Computed values

G0W0 from HSE06 (with r2SCAN's spin-orbit coupling added) predicts that Mg2InSbTe2 (P3m1, #156) (start: HSE06) has a least direct gap by G0W0 from HSE06 with spin-orbit coupling of 1.47 eV and an excess of the least direct gap over the band gap by G0W0 from HSE06 with spin-orbit coupling of 0.00 eV.
G0W0 from HSE06 (with r2SCAN's spin-orbit coupling added) gives Heusler Ru2TiSn (Fm-3m, #225) (start: HSE06) a least direct gap by G0W0 from HSE06 with spin-orbit coupling of 0.58 eV and an excess of the least direct gap over the band gap by G0W0 from HSE06 with spin-orbit coupling of 0.17 eV.
G0W0 from HSE06 (with r2SCAN's spin-orbit coupling added) gives TlAuS (Pmma) (start: HSE06) a least direct gap by G0W0 from HSE06 with spin-orbit coupling of 0.96 eV and an excess of the least direct gap over the band gap by G0W0 from HSE06 with spin-orbit coupling of 0.21 eV.
G0W0 from HSE06 gives α-magnesium hydride (start: HSE06) a least direct gap by G0W0 from HSE06 with spin-orbit coupling of 7.46 eV and an excess of the least direct gap over the band gap by G0W0 from HSE06 with spin-orbit coupling of 0.92 eV.